Computed values

PBEsol run on wurtzite beryllium oxide (#186), vacancy-mediated cadmium diffusion on the beryllium sublattice, path: the lowest for long-range travel within one plane, charge -2 (remark: not checked against measurements) finished: diffusion barrier = 1.94 eV
PBEsol on HSE06 geometries run on monoclinic gallium oxide, calcium–fluorine complex (Ca_{Ga}–F_{O}), charge +1, spin 1/2, on the O site with 3 Ga at a mean 1.91 Å and the Ga site with 6 O at a mean 2.00 Å, about C1 symmetry, nucleus: F with 2 Ga at 1.90 to 2.18 Å and 1 Ca at 2.24 Å, part of the defect, 3.58 Å from the atom with the most spin finished: site spin magnetisation (Voronoi-cell integration) = 0.000 electrons
r2SCAN run on amorphous oxide of In and Zn in the atomic ratio 1:1, O atom (neighbours Zn at 1.93 Å (which has 3 O), In at 2.19 Å (6 O), In at 2.20 Å (6 O), In at 2.32 Å (5 O); 2.56 Å from the defect) at an O vacancy (charge +2; the missing O was bonded to 2 In and 2 Zn; nearest metals Zn at 2.4 Å, In at 2.5 Å, Zn at 2.7 Å, In at 2.8 Å and Zn at 2.9 Å) (remark: such values missed their lab check; a learned potential made the glass) finished: NQCC C_Q for ¹⁷O = 2.42 MHz, EFG asymmetry parameter η = 0.41
ωB97M-V//ωB97X-D3(BJ) run on the gas-phase dissociation Sb(SMe)3⁺ → Sb(SMe)2⁺ + SMe (remark: not checked against measurements) finished: E_diss at 0 K = 1.26 eV
HSE06 run on Co interstitial embedded within the layer of free-standing monolayer InSe (remark: the defect holds the carrier little better than the perfect sheet does; such values missed their lab check) finished: (+2/+1) level relative to the valence band maximum = -0.53 eV, (+2/+1) level's depth below the conduction band minimum = 2.79 eV, (+2/+1) charge transition level relative to the vacuum level = -6.96 eV
rev-vdW-DF2 run on reaction 106/5 CuAl(s) + Cu(acac)2(g) → 37/15 Cu9Al4(s) + 4/3 Al2O3(s) + 13/6 Al4C3(s) + 7/2 CH4(g), acac: acetylacetonate (remark: this method missed its lab check, putting depositions too far uphill) finished: reaction energy without zero-point or thermal corrections = -17.23 eV, thermodynamic driving force as ΔG of reaction at 200 °C, each gas at 1 bar = -18.26 eV, thermodynamic driving force as ΔG of reaction at 300 °C, each gas at 1 bar = -18.37 eV, thermodynamic driving force as ΔG of reaction at 400 °C, each gas at 1 bar = -18.51 eV
transition-state theory on r²SCAN+rVV10 run on single tin atom on the (110) face of tungsten (remark: this method missed its lab check on barriers) finished: single-path hopping rate in the most favorable direction at 25 °C = 14000 s⁻¹, single-path hopping rate in the most favorable direction at 100 °C = 610000 s⁻¹, single-path hopping rate in the most favorable direction at 250 °C = 4.6e+07 s⁻¹, single-path hopping rate in the most favorable direction at 400 °C = 5e+08 s⁻¹
HSE06-D3(BJ)//r²SCAN+rVV10 run on H-terminated Ge(100)-(2×1) (one H per dimer atom), etch step (*Ge)2(*GeH)Ge(OH) + H2O(g) + NH3(g) → (*Ge)2Ge(OH)2 + *GeH2 + NH3(g) (H2O breaking the Ge-Ge dimer bond, with NH3 as the proton's relay), supercell cross-section 1.28 nm² (remark: not checked against measurements) finished: combined adsorption energy E_ads of both molecules in the pre-reaction complex (negative if favourable) = -0.96 eV
TASK run on interstitial H near the interface of HfO2/SiO2 on Si(110), 1.8 Å into the amorphous SiO2 from interface 1, the upper (110) face of Si against SiO2, bonded to 1 O at charge +1, bonded to 1 Hf + 1 Si at charge -1 (remark: one site in one model; shallow levels aren't counted; its depth differs with its charge) finished: most stable defect charge state with the Fermi energy at the top of the silicon valence band = 1 e, stable charge state at the Si CBM = -1 e
RPBE + harmonic transition-state theory on rescaled r²SCAN geometries and vibrations run on hafnium carbide (HfC) (#225), interstitial fluorine diffusion, stable configuration: substitutional F on the C sublattice plus the ejected C atom (remark: not checked against measurements; most of the impurity would be trapped at vacancies, so a measured diffusivity would be lower; reaching this path from the most stable site may cost more) finished: log10 diffusivity (m²/s, T = 100 °C) = -45.2, log10 diffusivity (m²/s, T = 400 °C) = -28.5, log10 diffusivity (m²/s, T = 800 °C) = -20.7, activation energy for diffusion from the Arrhenius slope at 400 °C = 2.78 eV, log10 of the diffusion pre-exponential factor D0 (m²/s) at 400 °C = -7.7
HSE06 run on interstitial O near the interface of SiO2 on Si0.75Ge0.25(001) strained to Si, 1.7 Å into the Si0.75Ge0.25 from interface 1, bonded to 3 Si at charge +2, bonded to 2 Si at charge 0 (remark: one site in one model; one charge is only metastable; this method missed its lab check) finished: energy of the +2/0 transition level relative to the valence-band edge of Si0.75Ge0.25 = -0.59 eV, EC − Et (+2/0, Si0.75Ge0.25) = 1.50 eV, (+2/0) charge transition level above the VBM of amorphous SiO2 = 3.15 eV, trap depth below the conduction band of amorphous SiO2, +2/0 transition = 4.32 eV
r²SCAN+rVV10 run on monoclinic P21/c Hf0.5Zr0.5O2 co-doped with Sc (12.5%) and Mo (6.25%) on the cation sublattice, σ = 0, single SQS configuration, Hf13Zr13Sc4Mo2O64 finished: theoretical density = 7.436 g/cm3, effective infrared-active mode frequency = 341 cm⁻¹
RPBE//rev-vdW-DF2 run on SiH3Cl* → SiH3* + Cl* on Ru/Si-terminated CsCl-type RuSi(110) with 7.2 Cl/nm² preadsorbed, cell cross-section 0.97 nm^2 (remark: the saddle has no imaginary mode on a rigid slab; the surface itself rearranges; the layer rearranges into a higher form than its reference, and a lower one may exist) finished: reverse activation energy relative to the separately adsorbed products = 0.71 eV, energy of the activated complex relative to the reactant in the gas phase = 1.54 eV, ΔETS relative to the clean surface (gas-phase reference for both) = 1.46 eV
rev-vdW-DF2 run on uncovered (10-10) surface of hexagonal wurtzite-type ZnO, ordered monolayer of the carboxylic acid C19H38O2 (R-COOH → RCOO* + H*, R = octadecyl, H* on a surface anion), areal density 4.47 nm⁻², 3-molecule supercell (remark: this kind of calculation missed its lab check) finished: height of the monolayer's topmost atom above that of the uncoated surface, excluding hydrogen atoms = 20.9 Å
PW6B95-D3(BJ)//ωB97X-D3(BJ) run on the reactant complex of the gas-phase protolysis PtF6 + HN(CH3)2 → Pt(N(CH3)2)F5 + HF, triplet (remark: not checked against measurements; strong spin-orbit coupling is left out) finished: H − H(separated reactants) at 298 K = -273.4 kJ/mol
PBEsol on r²SCAN+rVV10 geometries run on isolated slab with 6 metal-atom layers built from bulk ferroelectric Pca21 Hf0.5Zr0.5O2 in the (001) orientation, polarization parallel to c, Hf and Zr on alternate planes, 1×2 cell, 2 × (OH⁻ added at the polarization's positive face, H⁺ added at its negative face), 2 In substituting Hf and 1 O vacancy per 53 Å² cell, dopants in the middle layers of the film (remark: not checked against measurements; includes a rearrangement of a face) finished: dopant solution energy per In atom, bixbyite In2O3 consumed and monoclinic HfO2 released = 0.204 eV per In
PBEsol on r²SCAN geometries run on TaN (P-62m), K migration by the vacancy mechanism, on Ta's site, paired with a vacancy of Ta (remark: not checked against measurements; activation energies built on it missed their lab check) finished: Em in the (001) plane = 5.57 eV, upper bound on the migration barrier for three-dimensional diffusion = 6.81 eV, E_saddle,max (solute hops) − E_min (solute–vacancy pair) = 2.10 eV
HSE06 run on SiO2 on the polar faces of 4H-SiC, Si atom (bonded to 3 C at 1.90 to 1.96 Å and 1 Si at 2.49 Å; 1.9 Å from the defect's centre; 6.4 Å into the 4H-SiC from the interface at the C face (000-1) of 4H-SiC) at a C vacancy (charge -2; 6.4 Å into the 4H-SiC from the interface at the Si face (0001) of 4H-SiC) in a stack (remark: one small model of the interface) finished: IAO partial charge on Si in the ground state = 0.60 e
LAK on r²SCAN geometries run on amorphous In-Ga-Zn oxide (In:Ga:Zn = 1:3:6), Ga atom (bonded to 4 O; 3.94 Å from the defect) at an O vacancy (charge +2; the missing O was bonded to 2 Ga and 1 Zn; nearest metals Ga at 1.6 Å, Ga at 2.0 Å, Zn at 2.4 Å, Ga at 3.3 Å and Zn at 3.3 Å) (remark: such values missed their lab check; a learned potential made the glass; includes a lasting rearrangement of the glass; the sign means little, as η is near 1) finished: ⁷¹Ga quadrupole coupling constant (C_Q) = 14.2 MHz
HSE06 on r²SCAN+rVV10 geometries run on antipolar orthorhombic (Pbca) Hf0.5Zr0.5O2 with N on 3.12% of the anion sites and compensating vacancies on 1.56% of the O sites, clamped to the polar phase's (111) plane at +2% biaxial strain, in its own lowest orientation, one quasi-random Hf16Zr16O61N2 cell (remark: not checked against measurements) finished: energy difference from the polar Pca2_1 film, E − E_film(Pca2_1) = 2.0 meV per formula unit
HSE06 (relaxed in HSE06) run on interstitial O in amorphous InGaZnO4 of low density (5.53 g/cm³), at a site where it rests at charge 0 as a peroxide ion, with O bonded to Zn at 2.06 Å, Ga at 2.28 Å, In at 2.38 Å, and O bonded to Zn at 2.01 Å, In at 2.19 Å (remark: a learned potential made the glass; not checked against measurements, and a related check on crystals missed; one site in one model) finished: (0/-1) level's depth below the conduction band minimum = 0.85 eV, (-1/-2) level's depth below the conduction band minimum = 0.96 eV, (0/-2) level relative to the valence band maximum = 1.80 eV, (0/-1) level relative to the valence band maximum = 1.85 eV, (-1/-2) level relative to the valence band maximum = 1.74 eV
RPBE run on molybdenum incorporated on the aluminum sublattice at the Σ5 (210) symmetric tilt grain boundary about [001] in CsCl-type RuAl, with 0.84 solute atoms per square nanometre (remark: not checked against measurements; the solute's site lies off the boundary plane) finished: segregation energy relative to the equivalent site in bulk RuAl (negative if bound), most stable site = -0.05 eV
transition-state theory on r²SCAN+rVV10 run on a-SiC:H with 42 at.% H (modeled as Si40C44H60), reaction Si-C + HBr → Si-Br + H-C of one molecule with one Si-C bond, at one 1.88 Å bond picked as typical, with the attacked Si bonded to 3 C and 1 Si, and the leaving C to 2 H and 2 Si at angles of 101°, 113° and 116° to the bond (remark: not checked against measurements; the glass is a bond-switching model; other bonds change too; a higher saddle may lie on the way; no tunnelling or back reaction) finished: pre-exponential factor including the ZPE term at 25 °C (log10 of the value in s⁻¹) = 14.4, log₁₀ k (k in s⁻¹, from the reactant complex, 400 °C) = 10.1, log10(r/s⁻¹) for the per-bond rate r at 400 °C and an equilibrium gas pressure of 1 bar = -10.7, pre-exponential factor including the ZPE term at 400 °C (log10 of the value in s⁻¹) = 13.7, log₁₀ k (k in s⁻¹, from the reactant complex, 900 °C) = 11.4, log10(r/s⁻¹) for the per-bond rate r at 900 °C and an equilibrium gas pressure of 1 bar = -3.7
r²SCAN ΔSCF run on amorphous In-Ga oxide (In:Ga = 1:2), In atom (with a share of the trapped electrons; neighbours O at 2.13, 2.15, 2.16 and 2.18 Å; nearest metal Ga at 2.55 Å; 2.09 Å from the defect) at an O vacancy (charge 0; the missing O was bonded to 2 In and 1 Ga; nearest metals Ga at 1.4 Å, In at 2.1 Å, In at 2.5 Å, Ga at 2.9 Å and Ga at 3.3 Å) (remark: not checked against measurements; a learned potential made the glass) finished: In 3d chemical shift in binding energy, referenced to the average of all In sites in the defect-free film = -0.78 eV
r²SCAN-D4//ωB97X-D3(BJ) run on gaseous Cu(nacnac)(NCMe), name: (acetonitrile)(N,N'-dimethyl-2,4-pentanediiminato)copper (remark: not checked against measurements) finished: vertical IE = 6.41 eV, adiabatic ionisation energy to the rearranged cation = 6.08 eV
r²SCAN on HSE06 geometries run on sapphire (alumina), hafnium–oxygen complex (Hf_{Al}–O_{i}), charge 0, spin 1/2, about C1 symmetry, nucleus: Al with 7 O at 1.88 to 2.12 Å, 1.98 Å from the atom with the most spin (remark: this charge is never the stable one; the isotropic part lacks core polarization) finished: ²⁷Al isotropic hyperfine coupling constant = -22.2 MHz, ²⁷Al dipolar hyperfine coupling b (A∥ = a_iso + 2b) = -0.84 MHz
transition-state theory with Eckart tunneling on PW6B95-D3(BJ)//ωB97X-D3(BJ) run on homogeneous gas reaction Ti(CH3)Cl3 + CH3 → Ti(CH2)Cl3 + CH4 (abstraction route) (remark: not checked against measurements) finished: log10 of the bimolecular rate constant in cm³/(molecule·s) at 100 °C (high-pressure limit) = -15.7, log10 of the bimolecular rate constant in cm³/(molecule·s) at 200 °C (high-pressure limit) = -15.3, log10 of the bimolecular rate constant in cm³/(molecule·s) at 300 °C (high-pressure limit) = -14.9, log10 of the bimolecular rate constant in cm³/(molecule·s) at 400 °C (high-pressure limit) = -14.6
HISS run on magnesium oxide (MgO), zirconium replacing magnesium, total spin moment of 1 μB in the +1 charge state and 2 μB in the 0 charge state (remark: the carrier changes its orbital on the way; from an extrapolated curve; such barriers missed their lab check, and real ones can be far lower) finished: classical electron trapping barrier from configuration-coordinate potential energy curves, defect charge +1 before capture = 0.00 eV
HSE06 on r²SCAN geometries run on an extra Ag atom in amorphous Ta2O5, charge +1, Fermi level at mid-gap, mean over cells' lowest sites (remark: not checked against measurements; a learned potential made the glass; the glass settled further in some cells) finished: solution energy with a gas-phase Ag atom as reference = -2.31 eV
r²SCAN+rVV10//rev-vdW-DF2 run on the reaction (Cp)* → CHCHCHCHCH* on Ir(100) (remark: the same calculation in rev-vdW-DF2 missed its lab check) finished: forward activation barrier from the adsorbed reactant = 0.91 eV
rev-vdW-DF2 run on β-Si3N4(0001) with NH2 and NH coverages of 6.0 and 6.0 nm⁻², band of the N-H stretch of hydrogen-bonded NH bonded to two Si (one mode per cell) at the reacting site after the step N-H* + Si(nPr)(OMe)3 → N-Si(nPr)(OMe)2* + MeOH, supercell cross-section 1.5 nm² (remark: such values missed their lab check in r2SCAN+rVV10; the product may have lower forms) finished: vibrational frequency in the harmonic approximation = 3163 cm⁻¹
RPBE//rev-vdW-DF2 run on SiH2I2* dissociation to SiH2I* and I* on N(CH3)2-precovered (3.7 nm⁻²), Si-terminated C54-TiSi2(111), cell cross-section 1.36 nm^2 (remark: the layer rearranges into a higher form than its reference, and a lower one may exist) finished: reverse activation energy relative to the separately adsorbed products = 0.89 eV